Calculated properties

* Ni2Al3 [P-3m1], I migration by the interstitial mechanism, at rest I takes a site of Al and pushes that atom out, at the highest saddle for diffusion in three dimensions, I next to 6 Ni and 8 Al: r²SCAN QTAIM atomic charge q(I) -1.07 e, Bader atomic volume of iodine 23.7 Å3